crystal & symmetry & case & functional & E$_{vac}$ − E$_{VBM}$ [eV] \\
\hline
HfTeSe$_{4}$ & P2/m, #10 & 2D sheet, 3-layer & vdW-DF2 & 5.90 \\